First-principles data

Crystal & Space group & Case & Method & Remark & Result & measured \\
\hline
Na3CoO2 & P42/mnm & (100) surface, 13.9 Å film & HISS & - & magnetic moment 0.33 μ_B/atom & - \\
TiNiSnS$_3$ (titanium nickel tin sulfide) & P2$_1$/m & two-dimensional crystal, layer count 1 & DFT-HSE06 & - & theoretical band gap 0.00 eV & - \\
Sr-Ga compound Sr$_2$Ga$_3$ & Fdd2 & (100) surface, slab thickness = 15.6 Å & SG4 & - & average DOS within approximately ±0.2 eV of the Fermi level 0.598 states/eV per atom & - \\
MnCu$_2$Al Heusler alloy & - & (110) surface, slab thickness = 8.3 Å & DFT-HSE06 & - & theoretical band gap 0.00 eV & bulk MnCu2Al (Heusler, Fm-3m): band gap = 0 eV (metallic, no gap) \\
WMoSeTe3 & Pmn21 & sheet, 1 layer & SCAN & - & hole conductivity effective mass (directional harmonic mean) 0.533 mₑ & - \\
Sc-Hf-Rh compound ScHf$_4$Rh$_5$ & P4/mmm & (110) surface, slab thickness = 6.9 Å & r²SCAN+SOC & doubtful: it includes the strain energy of another functional's geometry & γ$_{surf}$ 1.63 J/m2 & - \\
Sr$_2$CaTaO$_6$ (strontium calcium tantalum oxide) & P2$_1$/c & La$_{\mathrm{Ca}}$, substituted fraction x = 1/4 & SevenNet-l3i5 (machine-learned potential) & - & ΔE$_{sub}$ -3.11 eV & - \\
GaAlAs$_2$ (gallium aluminum arsenide) & P$\bar{3}$m1 & (11$\bar{2}$0) surface, slab thickness = 7.5 Å & r²SCAN+rVV10+SOC & - & average DOS within approximately ±0.2 eV of the Fermi level 0.359 states/eV per atom & - \\
RbCrI3 & C2/m & (100) surface, 6.8 Å film & PBEsol+DMFT & - & max. long-lived d moment (PM state) 4.040 μ_B; largest instantaneous d-shell magnetic moment 4.098 μ_B & - \\
C$_2$HO$_2$ & P2$_1$/m & N$_{\mathrm{O}}$ (site 4 of 4), substituted fraction x = 1/16 & mTASK & - & net magnetic moment of the simulation cell (spin only) 0.998 μ_B; largest on-site spin moment 0.349 μ_B & - \\
InGa$_6$P$_2$As$_5$ & Imm2 & Ge$_{\mathrm{Ga}}$ (site 5 of 6), substituted fraction x = 1/12 & DFT-r2SCAN & - & ΔE$_{sub}$ 1.73 eV & - \\
ZnPb$_4$Se$_4$Te & I4mm & - & DFT-r2SCAN & - & V/N 29.3 Å3/atom & - \\
Cs$_2$BeO$_2$ (cesium beryllium oxide) & C2/m & V$_{\mathrm{Cs}}^{×}$ (5-fold site), 30 atoms/cell & DD-r²SCANH & - & theoretical max. energy gap near E$_F$ 2.840 eV; theoretical highest occupied to lowest unoccupied eigenvalue gap 2.109 eV; net magnetic moment of the simulation cell (spin only) 1 μ_B; largest on-site spin moment 0.711 μ_B & - \\
MoOICl$_3$ & P1 & - & DFT (LDA) & - & V/N 21.7 Å3/atom & - \\
Ta-V-Fe compound Ta$_6$VFe & I4/mmm & (100) surface, slab thickness = 6.7 Å & DFT-HSE06 & doubtful: it includes the strain energy of another functional's geometry & γ$_{surf}$ 2.86 J/m2 & - \\
Hf$_2$Zr$_2$C$_3$O & R$\bar{3}$m & S$_{\mathrm{O}}$, substituted fraction x = 1/4 & DFT-PBEsol & - & ΔE$_{sub}$ 3.05 eV & - \\
CdHgSTe & I2$_1$2$_1$2$_1$ & V$_{\mathrm{S}}^{×}$, 32-atom supercell, referenced to the pure elements & MACE-MPA-0 (machine-learned potential) & - & formation enthalpy 1.39 eV & - \\
PdAuSb$_4$ (palladium gold antimonide) & P4/mmm & - & DFT-PBEsol & - & theoretical band gap 0.00 eV & - \\
Hf$_4$N (hafnium nitride) & Cmmm & - & r²SCAN-L & doubtful: it includes the strain energy of another functional's geometry & E$_{form}$ -0.80 eV atom⁻¹ & - \\
Ca$_2$Ni$_3$GaGe$_4$ (calcium nickel gallium germanide) & P$\bar{4}$m2 & Ni$_{\mathrm{Ge}}^{×}$ (site 2 of 3), 30-atom supercell, referenced to the pure elements & DFT-HSE06 & doubtful: it includes the strain energy of another functional's geometry & formation enthalpy 1.00 eV & - \\
Pd-Zn-In compound PdZnIn$_4$ & P4/mmm & Tl$_{\mathrm{In}}$, substituted fraction x = 1/16 & DFT-PBEsol & - & average DOS within approximately ±0.4 eV of the Fermi level 0.337 states/eV per atom & - \\
rubidium tetrachlorochromate(II) & I4/mmm & - & r²SCAN+rVV10 & - & magnetic moment 0.57 μ_B/atom & - \\
Bi$_5$SbS$_9$ & Cm & - & MACE-MPA-0+D3(BJ) (machine-learned potential) & - & V/N 25.5 Å3/atom & - \\
In$_2$Al$_2$P$_3$As & P3m1 & - & DFT-r2SCAN & - & lattice parameter a 4.049 Å; unit-cell edge length c 13.34 Å & - \\